crystal, functional, remark, result
the Σ9 (111)/(-1-15)[1-10] asymmetric tilt grain boundary in CsCl-type RuAl, r²SCAN, not checked against measurements, grain boundary energy 1.789 J/m²; excess volume per area 0.25 Å
the Σ3 (22-1)/(001)[1-10] asymmetric tilt grain boundary in bcc W, RPBE, the same calculation in r2SCAN missed its lab check, grain boundary energy 1.569 J/m²